Relaxed structures from a DFT study of Co substituting for Ni at the coincidence interface of NiAl(110) with Si-terminated 3C-SiC(111)

They can include metastable forms and reference structures, such as a clean host or a free molecule. Learned potentials proposed many of the starting structures, and made any amorphous part.

A periodic cell (Al60C56CoNi59Si56, net moment 1.8 μB), relaxed in r2SCAN with the first 48 atoms held:
232
Lattice="0 8.0993 0 -14.3177 0 0 -0.8607 0.5559 22.5271" pbc="T T T"
Ni -14.124 4.299 0.047
Ni -2.781 4.528 0.047
Al -9.763 6.338 0.011
Al -7.002 6.496 0.005
Ni -11.021 0.296 0.065
Ni -5.818 0.423 0.099
Ni -11.247 4.211 0.06
Ni -5.642 4.622 0.052
Ni -8.423 0.362 0.175
Si -0.983 2.911 19.941
Si -4.018 3.498 19.939
Si -2.995 0.574 19.981
Si -6.059 1.154 20.046
Si -12.248 2.318 19.992
Si -7.07 4.089 19.998
Si -10.185 4.643 19.998
Si -13.252 5.197 19.985
Si -1.98 5.768 19.963
Si -5.034 6.35 19.972
Si -8.126 6.944 19.963
Si -11.228 7.547 19.997
Si -14.271 8.115 19.969
Si -9.154 1.729 20.083
C -5.705 2.917 20.533
C -12.92 6.954 20.512
C -13.958 1.771 20.632
C -2.678 2.324 20.575
C -11.867 4.051 20.627
C -14.94 4.632 20.563
C -3.672 5.217 20.558
C -6.752 5.821 20.614
C -9.829 6.373 20.64
C -1.64 7.537 20.566
C -7.776 0.564 20.729
C -10.888 1.192 20.685
C -8.787 3.513 20.653
C -4.682 8.102 20.661
Ni -14.864 0.825 22.399
Ni -3.714 1.017 22.411
Al -13.605 2.851 22.443
Al -10.721 2.905 22.385
Al -2.242 3.004 22.447
Ni -9.293 4.966 22.406
Al -13.447 6.874 22.447
Al -7.948 3.015 22.503
Al -5.167 3.062 22.468
Al -2.092 6.977 22.46
Al -5.022 7.127 22.519
Al -1.28 0.373 1.842
Al -12.692 0.326 1.908
Al -4.178 0.418 1.944
Ni -14.181 2.366 1.93
Ni -5.644 2.447 1.94
Ni -2.777 2.423 1.887
Ni -14.106 6.418 1.863
Ni -11.241 6.392 1.932
Ni -2.695 6.464 1.937
Ni -11.272 2.325 1.976
Ni -8.467 2.38 1.976
Al -12.703 4.371 1.981
Al -9.838 4.382 1.99
Al -7.045 4.438 1.995
Al -1.283 4.417 1.961
Al -4.178 4.458 1.994
Ni -8.42 6.453 2.031
Ni -5.598 6.5 2.026
Al -9.845 0.343 2.093
Al -7.036 0.396 2.109
Ni -2.7 0.349 3.903
Ni -14.168 0.376 3.884
Al -1.246 6.447 3.946
Ni -11.322 0.379 4.015
Ni -5.564 0.35 4.021
Al -12.746 2.379 3.987
Al -9.863 2.391 4.043
Al -7.004 2.403 4.048
Al -4.152 2.395 3.996
Al -1.305 2.382 3.961
Ni -14.158 4.402 3.974
Ni -11.301 4.389 3.997
Ni -8.444 4.416 4.015
Ni -5.588 4.438 3.997
Ni -2.707 4.431 3.989
Al -12.725 6.435 3.979
Al -9.885 6.425 4.046
Al -4.13 6.449 3.993
Ni -8.443 0.363 4.107
Al -7.017 6.436 4.059
Al -1.27 0.365 5.945
Al -12.774 0.368 5.998
Al -4.108 0.361 5.983
Ni -14.192 2.402 6.022
Ni -11.324 2.391 6.04
Al -12.738 4.423 6.018
Al -4.153 4.397 5.999
Al -1.269 4.41 5.979
Ni -14.165 6.427 6.019
Ni -5.559 6.429 6.037
Ni -2.681 6.417 5.997
Al -9.896 0.368 6.054
Al -6.973 0.364 6.06
Ni -8.428 2.365 6.091
Ni -5.55 2.368 6.09
Ni -2.714 2.403 6.057
Al -9.876 4.417 6.053
Al -7.007 4.398 6.055
Ni -11.33 6.456 6.072
Ni -8.449 6.455 6.082
Ni -5.494 0.313 8.035
Ni -2.679 0.283 7.96
Ni -14.211 0.409 8.031
Ni -11.34 0.428 8.025
Ni -8.416 0.37 8.032
Al -12.795 2.415 8.031
Ni -14.207 4.416 8.035
Ni -2.698 4.434 7.961
Al -4.096 6.407 8.019
Al -9.89 2.407 8.087
Al -6.965 2.374 8.14
Al -4.099 2.352 8.141
Al -1.337 2.383 8.078
Ni -11.339 4.418 8.076
Ni -8.441 4.404 8.103
Ni -5.536 4.389 8.068
Al -6.98 6.421 8.066
Al -1.239 6.437 8.057
Al -12.758 6.469 8.093
Al -9.894 6.454 8.096
Al -6.958 0.334 10.05
Al -4.073 0.305 10.034
Al -12.764 0.403 10.022
Al -9.873 0.39 10.045
Al -1.312 0.364 10.032
Ni -11.48 2.411 10.042
Al -4.102 4.367 10.018
Al -1.329 4.384 10.024
Al -12.765 4.464 10.036
Ni -5.446 6.405 10.024
Ni -8.522 2.32 10.112
Ni -14.287 2.451 10.072
Al -6.997 4.434 10.056
Al -9.893 4.454 10.059
Ni -2.63 6.344 10.063
Ni -8.389 6.533 10.062
Co -14.135 6.498 10.21
Ni -11.3 6.592 10.154
Ni -5.508 2.272 10.261
Ni -2.734 2.3 10.849
Si -12.2 2.291 12.322
Si -2.063 5.789 12.339
Si -5.129 6.338 12.331
Si -6.086 1.159 12.429
Si -9.138 1.732 12.382
Si -0.939 2.858 12.379
Si -13.301 5.233 12.428
Si -8.17 6.888 12.375
Si -11.208 7.434 12.41
Si -14.264 7.998 12.417
Si -3.027 0.54 12.483
Si -4.101 3.432 12.485
Si -7.154 4.021 12.493
Si -10.207 4.621 12.492
C -7.793 0.55 13.04
C -10.851 1.119 13.014
C -13.911 1.684 13.003
C -0.682 4.616 13.023
C -3.747 5.195 13.028
C -4.738 8.073 13.045
C -2.679 2.301 13.05
C -5.78 2.875 13.121
C -8.844 3.449 13.115
C -11.925 4.034 13.05
C -6.794 5.774 13.081
C -9.842 6.346 13.122
C -12.898 6.92 13.124
C -1.666 7.493 13.066
Si -7.799 0.561 14.947
Si -10.862 1.137 14.931
Si -13.928 1.711 14.921
Si -0.659 4.613 14.926
Si -3.727 5.195 14.932
Si -4.737 8.078 14.946
Si -2.687 2.303 14.957
Si -5.769 2.875 15.001
Si -8.833 3.452 14.993
Si -11.905 4.033 14.951
Si -6.785 5.776 14.959
Si -9.842 6.352 14.985
Si -12.904 6.923 14.985
Si -1.664 7.498 14.954
C -1.32 1.149 15.549
C -13.606 3.456 15.549
C -2.353 4.047 15.548
C -12.562 0.574 15.573
C -4.388 1.721 15.574
C -7.466 2.296 15.614
C -10.536 2.876 15.592
C -5.417 4.627 15.582
C -8.477 5.199 15.603
C -11.542 5.77 15.599
C -14.615 6.35 15.57
C -3.368 6.932 15.562
C -6.433 7.517 15.579
C -9.497 8.102 15.59
Si -1.323 1.155 17.445
Si -13.598 3.47 17.447
Si -2.344 4.055 17.439
Si -12.569 0.579 17.465
Si -4.388 1.727 17.474
Si -7.455 2.304 17.512
Si -10.525 2.884 17.495
Si -5.407 4.63 17.467
Si -8.472 5.199 17.482
Si -11.543 5.774 17.483
Si -14.61 6.357 17.462
Si -3.36 6.94 17.456
Si -6.425 7.525 17.47
Si -9.499 8.109 17.483
C -3.02 0.582 18.081
C -6.088 1.148 18.127
C -12.235 2.318 18.102
C -0.981 2.898 18.054
C -4.034 3.478 18.052
C -7.106 4.058 18.103
C -10.17 4.628 18.11
C -13.241 5.199 18.078
C -1.992 5.793 18.063
C -5.06 6.378 18.083
C -8.13 6.954 18.093
C -11.192 7.53 18.103
C -14.274 8.116 18.07
C -9.157 1.737 18.161

A periodic cell (Al60C56CoNi59Si56, net moment 0.2 μB), relaxed in r2SCAN with the first 48 atoms held:
232
Lattice="0 8.0993 0 -14.3177 0 0 -0.8607 0.5559 22.5271" pbc="T T T"
Ni -14.124 4.299 0.047
Ni -2.781 4.528 0.047
Al -9.763 6.338 0.011
Al -7.002 6.496 0.005
Ni -11.021 0.296 0.065
Ni -5.818 0.423 0.099
Ni -11.247 4.211 0.06
Ni -5.642 4.622 0.052
Ni -8.423 0.362 0.175
Si -0.983 2.911 19.941
Si -4.018 3.498 19.939
Si -2.995 0.574 19.981
Si -6.059 1.154 20.046
Si -12.248 2.318 19.992
Si -7.07 4.089 19.998
Si -10.185 4.643 19.998
Si -13.252 5.197 19.985
Si -1.98 5.768 19.963
Si -5.034 6.35 19.972
Si -8.126 6.944 19.963
Si -11.228 7.547 19.997
Si -14.271 8.115 19.969
Si -9.154 1.729 20.083
C -5.705 2.917 20.533
C -12.92 6.954 20.512
C -13.958 1.771 20.632
C -2.678 2.324 20.575
C -11.867 4.051 20.627
C -14.94 4.632 20.563
C -3.672 5.217 20.558
C -6.752 5.821 20.614
C -9.829 6.373 20.64
C -1.64 7.537 20.566
C -7.776 0.564 20.729
C -10.888 1.192 20.685
C -8.787 3.513 20.653
C -4.682 8.102 20.661
Ni -14.864 0.825 22.399
Ni -3.714 1.017 22.411
Al -13.605 2.851 22.443
Al -10.721 2.905 22.385
Al -2.242 3.004 22.447
Ni -9.293 4.966 22.406
Al -13.447 6.874 22.447
Al -7.948 3.015 22.503
Al -5.167 3.062 22.468
Al -2.092 6.977 22.46
Al -5.022 7.127 22.519
Al -1.279 0.374 1.843
Al -12.692 0.327 1.91
Al -4.179 0.42 1.944
Ni -14.181 2.368 1.929
Ni -5.645 2.449 1.943
Ni -2.779 2.424 1.887
Ni -14.105 6.419 1.866
Ni -11.24 6.393 1.933
Ni -2.696 6.466 1.935
Ni -11.269 2.326 1.974
Ni -8.465 2.381 1.977
Al -12.701 4.374 1.98
Al -9.836 4.384 1.99
Al -7.044 4.439 1.997
Al -1.284 4.42 1.96
Al -4.179 4.459 1.993
Ni -8.42 6.454 2.032
Ni -5.598 6.502 2.022
Al -9.844 0.345 2.094
Al -7.035 0.398 2.111
Ni -14.167 0.389 3.891
Ni -2.704 0.354 3.904
Al -1.246 6.453 3.946
Ni -11.317 0.385 4.018
Ni -5.565 0.353 4.024
Al -12.739 2.384 3.979
Al -9.86 2.395 4.045
Al -4.156 2.398 4
Al -1.312 2.387 3.954
Ni -14.158 4.404 3.971
Ni -11.296 4.395 3.996
Ni -8.441 4.42 4.018
Ni -5.588 4.442 3.999
Ni -2.712 4.436 3.986
Al -12.725 6.441 3.981
Al -4.13 6.454 3.992
Ni -8.441 0.367 4.111
Al -7.001 2.406 4.056
Al -9.884 6.43 4.05
Al -7.017 6.441 4.062
Al -1.272 0.37 5.942
Al -12.772 0.372 5.997
Al -4.106 0.368 5.986
Ni -14.19 2.408 5.987
Ni -11.323 2.397 6.04
Al -12.735 4.431 6.012
Al -4.15 4.403 6
Al -1.272 4.417 5.968
Ni -14.167 6.431 6.026
Ni -5.555 6.433 6.034
Ni -2.684 6.424 5.999
Al -9.895 0.374 6.061
Al -6.974 0.372 6.064
Ni -8.432 2.373 6.099
Ni -5.544 2.376 6.117
Ni -2.713 2.409 6.06
Al -9.877 4.424 6.057
Al -7.007 4.402 6.058
Ni -11.329 6.462 6.079
Ni -8.448 6.46 6.09
Ni -5.489 0.326 8.029
Ni -2.673 0.294 7.964
Ni -14.211 0.427 8.008
Ni -11.35 0.429 8.031
Ni -8.416 0.38 8.042
Al -12.798 2.421 8.025
Ni -14.212 4.407 8.002
Ni -2.688 4.438 7.955
Al -4.09 6.414 8.033
Al -9.893 2.414 8.098
Al -1.331 2.389 8.068
Ni -11.353 4.429 8.079
Ni -8.442 4.41 8.107
Ni -5.532 4.394 8.063
Al -6.974 6.431 8.066
Al -1.232 6.445 8.065
Al -12.771 6.476 8.104
Al -9.899 6.462 8.105
Al -6.963 2.382 8.15
Al -4.089 2.362 8.172
Al -12.782 0.413 10.018
Al -1.308 0.376 10.026
Ni -11.488 2.42 10.041
Al -4.112 4.412 10.035
Al -1.325 4.393 10.019
Al -12.792 4.474 10.025
Co -5.453 6.414 9.99
Al -6.931 0.323 10.057
Al -4.093 0.284 10.054
Al -9.877 0.4 10.051
Ni -8.502 2.329 10.123
Ni -14.292 2.462 10.068
Al -9.9 4.46 10.06
Al -6.982 4.467 10.062
Ni -2.615 6.352 10.067
Ni -8.38 6.538 10.059
Ni -11.315 6.607 10.163
Ni -5.513 2.292 10.281
Ni -14.157 6.524 10.307
Ni -2.763 2.304 10.839
Si -12.199 2.291 12.321
Si -2.068 5.786 12.342
Si -5.137 6.338 12.289
Si -6.082 1.157 12.435
Si -9.137 1.729 12.387
Si -0.938 2.858 12.372
Si -13.298 5.231 12.432
Si -8.167 6.882 12.374
Si -11.205 7.437 12.413
Si -14.268 7.997 12.419
Si -3.028 0.54 12.484
Si -4.101 3.432 12.489
Si -7.156 4.012 12.498
Si -10.206 4.618 12.494
C -7.791 0.545 13.039
C -10.851 1.12 13.017
C -13.911 1.684 13.001
C -2.676 2.301 13.046
C -0.681 4.615 13.02
C -3.752 5.196 13.023
C -4.737 8.068 13.044
C -5.779 2.873 13.125
C -8.846 3.444 13.12
C -11.924 4.033 13.052
C -6.795 5.767 13.076
C -9.842 6.344 13.121
C -12.897 6.921 13.123
C -1.667 7.492 13.066
Si -7.798 0.558 14.947
Si -10.861 1.137 14.932
Si -13.928 1.711 14.92
Si -0.659 4.613 14.925
Si -3.73 5.196 14.927
Si -4.737 8.075 14.942
Si -2.687 2.302 14.956
Si -5.768 2.875 15.004
Si -8.833 3.45 14.996
Si -11.905 4.032 14.952
Si -6.784 5.773 14.955
Si -9.841 6.351 14.985
Si -12.904 6.923 14.985
Si -1.665 7.497 14.954
C -1.319 1.148 15.548
C -13.607 3.456 15.55
C -2.354 4.047 15.545
C -12.562 0.574 15.573
C -4.387 1.719 15.574
C -7.465 2.294 15.615
C -10.537 2.875 15.594
C -5.417 4.626 15.582
C -8.477 5.198 15.603
C -11.541 5.77 15.599
C -14.615 6.349 15.569
C -3.368 6.931 15.561
C -6.432 7.515 15.578
C -9.496 8.101 15.591
Si -1.323 1.155 17.445
Si -13.599 3.469 17.447
Si -2.344 4.055 17.437
Si -12.569 0.579 17.465
Si -4.388 1.727 17.473
Si -7.454 2.303 17.513
Si -10.526 2.884 17.496
Si -5.407 4.63 17.466
Si -8.471 5.198 17.482
Si -11.543 5.774 17.483
Si -14.61 6.357 17.462
Si -3.36 6.939 17.455
Si -6.425 7.523 17.469
Si -9.498 8.109 17.483
C -3.02 0.581 18.081
C -6.088 1.147 18.127
C -12.235 2.318 18.102
C -0.982 2.898 18.054
C -4.034 3.477 18.052
C -7.105 4.057 18.103
C -10.17 4.627 18.11
C -13.241 5.198 18.078
C -1.992 5.792 18.062
C -5.06 6.378 18.083
C -8.13 6.954 18.093
C -11.192 7.53 18.103
C -14.274 8.116 18.07
C -9.157 1.737 18.162

A slab (Al60C56CoNi59Si56, net moment 3.2 μB), relaxed in r2SCAN with the first 48 atoms held:
232
Lattice="0 8.0993 0 -14.3177 0 0 0 0 33.24" pbc="T T F"
Si -14.271 0.016 14.029
Si -2.995 0.574 14.04
Si -0.983 2.911 14
Si -4.018 3.498 13.998
Si -13.252 5.197 14.044
Si -1.98 5.768 14.022
Si -5.034 6.35 14.031
Si -8.126 6.944 14.022
Si -6.059 1.154 14.105
Si -9.154 1.729 14.142
Si -12.248 2.318 14.051
Si -7.07 4.089 14.058
Si -10.185 4.643 14.057
Si -11.228 7.547 14.056
C -2.678 2.324 14.635
C -5.705 2.917 14.592
C -0.622 4.632 14.622
C -3.672 5.217 14.618
C -12.92 6.954 14.571
C -1.64 7.537 14.625
C -4.682 0.003 14.721
C -10.888 1.192 14.744
C -13.958 1.771 14.692
C -8.787 3.513 14.713
C -11.867 4.051 14.686
C -6.752 5.821 14.674
C -9.829 6.373 14.699
C -7.776 0.564 14.789
Al -10.721 2.905 16.445
Ni -0.546 0.825 16.458
Ni -3.714 1.017 16.47
Al -13.605 2.851 16.503
Al -2.242 3.004 16.506
Al -5.167 3.062 16.527
Ni -9.293 4.966 16.465
Al -13.447 6.874 16.506
Al -2.092 6.977 16.52
Al -7.948 3.015 16.563
Ni -12.108 4.766 16.646
Ni -0.666 4.854 16.634
Ni -3.642 5.084 16.633
Ni -6.503 5.178 16.638
Al -10.624 6.894 16.598
Al -7.863 7.052 16.592
Al -5.022 7.127 16.579
Ni -11.882 0.852 16.651
Ni -6.678 0.978 16.685
Ni -9.283 0.918 16.761
Si -3.041 0.544 6.502
Si -6.114 1.131 6.514
Si -9.178 1.706 6.526
Si -12.236 2.282 6.517
Si -0.994 2.859 6.504
Si -4.072 3.437 6.507
Si -7.138 4.016 6.523
Si -10.189 4.599 6.528
Si -13.256 5.173 6.511
Si -2.015 5.748 6.499
Si -5.09 6.333 6.504
Si -8.151 6.919 6.519
Si -11.214 7.49 6.519
Si -14.284 8.065 6.505
C -7.808 0.56 7.125
C -10.873 1.133 7.126
C -13.941 1.711 7.103
C -2.697 2.289 7.097
C -5.767 2.871 7.12
C -8.83 3.446 7.136
C -11.888 4.026 7.121
C -0.642 4.604 7.098
C -3.718 5.184 7.095
C -6.787 5.763 7.112
C -9.846 6.345 7.124
C -12.914 6.919 7.11
C -1.669 7.493 7.095
C -4.743 8.077 7.101
Si -7.803 0.567 9.028
Si -10.869 1.142 9.028
Si -13.94 1.717 9.007
Si -2.695 2.296 9.002
Si -5.763 2.877 9.024
Si -8.824 3.454 9.038
Si -11.887 4.032 9.025
Si -0.64 4.612 9.001
Si -3.713 5.192 9
Si -6.781 5.771 9.015
Si -9.844 6.352 9.027
Si -12.912 6.925 9.014
Si -1.666 7.501 9
Si -4.737 8.083 9.006
C -12.57 0.569 9.634
C -1.327 1.146 9.612
C -4.396 1.723 9.628
C -13.591 3.458 9.621
C -2.342 4.042 9.604
C -5.413 4.624 9.625
C -8.478 5.201 9.642
C -11.542 5.779 9.639
C -0.294 6.355 9.619
C -3.368 6.934 9.616
C -6.435 7.514 9.633
C -7.459 2.304 9.661
C -10.523 2.88 9.659
C -9.5 8.097 9.65
Si -9.499 0.006 11.547
Si -12.573 0.575 11.53
Si -1.327 1.154 11.507
Si -4.392 1.73 11.529
Si -13.593 3.471 11.516
Si -2.339 4.053 11.497
Si -5.405 4.628 11.521
Si -8.472 5.2 11.536
Si -11.544 5.78 11.537
Si -0.29 6.361 11.52
Si -3.358 6.942 11.514
Si -6.424 7.523 11.53
Si -7.451 2.308 11.568
Si -10.519 2.886 11.561
C -14.276 0.018 12.13
C -3.024 0.584 12.137
C -0.978 2.897 12.112
C -4.033 3.479 12.106
C -13.238 5.202 12.132
C -1.99 5.793 12.116
C -5.059 6.376 12.136
C -8.129 6.953 12.148
C -6.089 1.149 12.181
C -9.153 1.736 12.215
C -12.23 2.316 12.159
C -7.105 4.06 12.155
C -10.169 4.632 12.162
C -11.192 7.531 12.16
Al -2.14 0.927 18.433
Al -13.555 0.881 18.5
Al -5.04 0.972 18.535
Ni -0.726 2.916 18.514
Ni -6.506 3.005 18.52
Ni -3.637 2.976 18.472
Al -2.143 4.974 18.548
Ni -12.104 6.944 18.514
Ni -3.558 7.025 18.528
Ni -0.651 6.974 18.45
Ni -12.136 2.876 18.555
Ni -9.331 2.94 18.551
Al -13.569 4.924 18.568
Al -10.702 4.937 18.572
Al -7.902 4.995 18.58
Al -5.036 5.017 18.581
Ni -9.277 7.005 18.615
Ni -6.454 7.057 18.616
Al -10.704 0.899 18.68
Al -7.896 0.95 18.7
Ni -3.559 0.916 20.5
Ni -0.717 0.932 20.488
Al -2.153 2.939 20.546
Al -2.123 7.003 20.548
Ni -12.188 0.932 20.606
Ni -6.417 0.907 20.624
Al -13.607 2.937 20.57
Al -10.737 2.946 20.614
Al -5.01 2.949 20.568
Al -7.873 2.956 20.612
Ni -12.168 4.962 20.581
Ni -9.307 4.976 20.584
Ni -6.438 4.981 20.591
Ni -3.564 4.97 20.581
Ni -0.713 4.967 20.575
Al -13.595 6.994 20.558
Al -10.744 6.987 20.62
Al -7.867 6.995 20.645
Al -4.985 7.003 20.596
Ni -9.306 0.917 20.712
Al -13.626 0.919 22.59
Al -10.762 0.921 22.645
Al -4.974 0.92 22.6
Al -2.139 0.919 22.56
Ni -12.189 2.942 22.636
Ni -9.305 2.932 22.641
Ni -6.416 2.931 22.624
Ni -3.561 2.949 22.609
Ni -0.718 2.949 22.62
Al -13.601 4.972 22.599
Al -10.739 4.971 22.617
Al -7.871 4.966 22.62
Al -4.999 4.965 22.605
Al -2.138 4.969 22.601
Ni -12.192 7.008 22.628
Ni -3.558 6.986 22.628
Ni -0.717 6.989 22.607
Al -7.847 0.919 22.65
Ni -9.308 7.006 22.657
Ni -6.413 6.993 22.653
Ni -12.186 0.919 24.634
Ni -9.305 0.916 24.64
Ni -6.419 0.915 24.637
Ni -3.556 0.918 24.607
Ni -0.723 0.919 24.605
Al -13.608 2.941 24.646
Al -7.865 2.948 24.649
Al -4.997 2.943 24.638
Al -2.144 2.947 24.636
Ni -12.174 4.962 24.62
Co -9.304 4.967 24.614
Ni -6.431 4.974 24.62
Ni -3.577 4.971 24.621
Ni -0.702 4.961 24.622
Al -13.607 6.991 24.64
Al -2.135 6.988 24.638
Al -10.737 2.947 24.654
Al -10.744 6.986 24.655
Al -7.869 6.988 24.662
Al -4.991 6.994 24.653
Ni -12.178 2.934 26.562
Ni -9.299 2.938 26.561
Ni -6.426 2.939 26.556
Ni -3.572 2.945 26.553
Ni -0.719 2.942 26.558
Ni -12.18 6.995 26.562
Ni -9.309 6.994 26.567
Ni -6.424 6.999 26.566
Ni -3.561 6.992 26.561
Ni -0.711 6.99 26.556
Al -13.61 0.917 26.749
Al -4.991 0.919 26.748
Al -2.141 0.918 26.743
Al -13.597 4.965 26.744
Al -10.733 4.965 26.725
Al -7.872 4.967 26.724
Al -5.004 4.968 26.742
Al -2.141 4.966 26.738
Al -10.739 0.918 26.759
Al -7.867 0.918 26.757

A slab (Al60C56CoNi59Si56, net moment 3.2 μB), relaxed in r2SCAN with the first 48 atoms held:
232
Lattice="0 8.0993 0 -14.3177 0 0 0 0 33.24" pbc="T T F"
Si -14.271 0.016 14.029
Si -2.995 0.574 14.04
Si -0.983 2.911 14
Si -4.018 3.498 13.998
Si -13.252 5.197 14.044
Si -1.98 5.768 14.022
Si -5.034 6.35 14.031
Si -8.126 6.944 14.022
Si -6.059 1.154 14.105
Si -9.154 1.729 14.142
Si -12.248 2.318 14.051
Si -7.07 4.089 14.058
Si -10.185 4.643 14.057
Si -11.228 7.547 14.056
C -2.678 2.324 14.635
C -5.705 2.917 14.592
C -0.622 4.632 14.622
C -3.672 5.217 14.618
C -12.92 6.954 14.571
C -1.64 7.537 14.625
C -4.682 0.003 14.721
C -10.888 1.192 14.744
C -13.958 1.771 14.692
C -8.787 3.513 14.713
C -11.867 4.051 14.686
C -6.752 5.821 14.674
C -9.829 6.373 14.699
C -7.776 0.564 14.789
Al -10.721 2.905 16.445
Ni -0.546 0.825 16.458
Ni -3.714 1.017 16.47
Al -13.605 2.851 16.503
Al -2.242 3.004 16.506
Al -5.167 3.062 16.527
Ni -9.293 4.966 16.465
Al -13.447 6.874 16.506
Al -2.092 6.977 16.52
Al -7.948 3.015 16.563
Ni -12.108 4.766 16.646
Ni -0.666 4.854 16.634
Ni -3.642 5.084 16.633
Ni -6.503 5.178 16.638
Al -10.624 6.894 16.598
Al -7.863 7.052 16.592
Al -5.022 7.127 16.579
Ni -11.882 0.852 16.651
Ni -6.678 0.978 16.685
Ni -9.283 0.918 16.761
Si -3.041 0.544 6.502
Si -6.114 1.131 6.514
Si -9.178 1.706 6.527
Si -12.236 2.282 6.518
Si -0.994 2.859 6.505
Si -4.072 3.437 6.508
Si -7.138 4.016 6.524
Si -10.189 4.599 6.529
Si -13.256 5.172 6.512
Si -2.015 5.748 6.5
Si -5.09 6.333 6.505
Si -8.151 6.918 6.52
Si -11.214 7.49 6.52
Si -14.284 8.065 6.506
C -7.808 0.56 7.126
C -10.873 1.133 7.127
C -13.941 1.711 7.104
C -2.697 2.289 7.098
C -5.767 2.871 7.121
C -8.83 3.446 7.137
C -11.888 4.025 7.122
C -0.642 4.604 7.099
C -3.718 5.184 7.096
C -6.787 5.763 7.113
C -9.846 6.345 7.125
C -12.914 6.918 7.111
C -1.669 7.493 7.096
C -4.743 8.077 7.102
Si -7.803 0.567 9.029
Si -10.869 1.142 9.028
Si -13.94 1.717 9.008
Si -2.695 2.296 9.002
Si -5.763 2.876 9.024
Si -8.824 3.453 9.039
Si -11.887 4.032 9.025
Si -0.64 4.612 9.001
Si -3.713 5.192 9.001
Si -6.781 5.771 9.016
Si -9.844 6.352 9.028
Si -12.912 6.925 9.014
Si -1.666 7.501 9.001
Si -4.737 8.083 9.007
C -12.57 0.569 9.635
C -1.327 1.146 9.613
C -4.396 1.723 9.628
C -13.591 3.458 9.622
C -2.342 4.042 9.605
C -5.413 4.624 9.626
C -8.478 5.201 9.643
C -11.542 5.779 9.639
C -0.294 6.355 9.62
C -3.368 6.934 9.616
C -6.435 7.514 9.634
C -7.459 2.304 9.662
C -10.523 2.88 9.66
C -9.501 8.096 9.651
Si -9.499 0.006 11.548
Si -12.573 0.575 11.53
Si -1.327 1.154 11.507
Si -4.392 1.73 11.529
Si -13.593 3.471 11.516
Si -2.339 4.053 11.497
Si -5.405 4.628 11.521
Si -8.472 5.2 11.537
Si -11.544 5.78 11.538
Si -0.29 6.361 11.52
Si -3.358 6.942 11.515
Si -6.424 7.523 11.53
Si -7.451 2.308 11.568
Si -10.519 2.886 11.562
C -14.276 0.018 12.13
C -3.024 0.584 12.138
C -0.978 2.897 12.112
C -4.033 3.479 12.106
C -13.238 5.202 12.133
C -1.99 5.793 12.117
C -5.059 6.376 12.136
C -8.129 6.953 12.148
C -6.089 1.149 12.181
C -9.153 1.736 12.216
C -12.23 2.316 12.159
C -7.105 4.06 12.155
C -10.169 4.632 12.163
C -11.192 7.531 12.16
Al -2.141 0.927 18.434
Al -13.556 0.882 18.5
Al -5.04 0.972 18.536
Ni -0.727 2.916 18.515
Ni -6.504 3.005 18.52
Ni -3.637 2.976 18.471
Al -2.144 4.975 18.548
Ni -12.105 6.943 18.513
Ni -3.558 7.025 18.529
Ni -0.652 6.975 18.45
Ni -12.137 2.877 18.555
Ni -9.331 2.939 18.553
Al -13.571 4.924 18.568
Al -10.701 4.937 18.573
Al -7.902 4.995 18.582
Al -5.035 5.017 18.581
Ni -9.276 7.006 18.614
Ni -6.453 7.057 18.616
Al -10.706 0.899 18.678
Al -7.894 0.951 18.699
Ni -3.56 0.917 20.501
Ni -0.717 0.933 20.489
Al -2.153 2.94 20.546
Al -2.124 7.005 20.55
Ni -12.185 0.934 20.605
Ni -6.42 0.909 20.626
Al -13.608 2.938 20.572
Al -10.737 2.948 20.615
Al -5.011 2.95 20.569
Al -7.871 2.958 20.615
Ni -12.171 4.963 20.577
Ni -9.306 4.976 20.589
Ni -6.435 4.983 20.59
Ni -3.565 4.972 20.582
Ni -0.715 4.969 20.575
Al -13.595 6.996 20.557
Al -10.743 6.987 20.619
Al -7.868 6.995 20.646
Al -4.985 7.006 20.6
Ni -9.306 0.92 20.696
Al -13.625 0.922 22.587
Al -10.76 0.924 22.641
Al -7.851 0.923 22.647
Al -4.976 0.921 22.6
Al -2.138 0.92 22.56
Ni -12.188 2.948 22.639
Ni -9.305 2.935 22.646
Ni -6.414 2.937 22.634
Ni -3.561 2.952 22.605
Ni -0.723 2.952 22.627
Al -13.601 4.973 22.598
Al -10.741 4.972 22.612
Al -7.869 4.967 22.617
Al -4.999 4.967 22.607
Al -2.138 4.972 22.598
Ni -12.187 7.007 22.628
Ni -3.558 6.988 22.64
Ni -0.713 6.99 22.605
Ni -9.31 7.007 22.66
Ni -6.42 6.993 22.656
Ni -12.191 0.923 24.629
Ni -9.306 0.919 24.64
Ni -6.418 0.917 24.633
Ni -3.556 0.922 24.602
Ni -0.719 0.922 24.601
Al -13.607 2.945 24.646
Al -7.864 2.948 24.648
Al -2.146 2.946 24.65
Ni -12.178 4.965 24.619
Ni -9.306 4.972 24.617
Ni -6.431 4.977 24.62
Ni -3.564 4.973 24.616
Ni -0.711 4.965 24.62
Al -13.607 6.993 24.637
Al -2.134 6.995 24.641
Al -10.742 2.947 24.651
Al -4.992 2.947 24.653
Al -10.749 6.993 24.652
Al -7.867 6.994 24.659
Al -4.989 6.996 24.657
Ni -12.172 2.942 26.564
Ni -9.306 2.942 26.559
Ni -6.45 2.947 26.562
Co -3.569 2.948 26.595
Ni -0.698 2.947 26.566
Ni -12.179 6.995 26.558
Ni -9.311 6.998 26.56
Ni -6.432 6.999 26.562
Ni -3.559 6.995 26.567
Ni -0.706 6.993 26.553
Al -10.744 0.918 26.748
Al -7.868 0.92 26.749
Al -4.995 0.92 26.743
Al -2.135 0.919 26.74
Al -13.596 4.971 26.747
Al -10.737 4.971 26.742
Al -7.874 4.972 26.744
Al -5.006 4.973 26.74
Al -2.136 4.972 26.741
Al -13.607 0.919 26.751
